monoclinic SrVP2O8 in C2/m by HSE06 -> calculated electronic band gap 3.14 eV
trigonal Pa2ThO6 in P-3m1 by HSE06 -> calculated electronic band gap 1.27 eV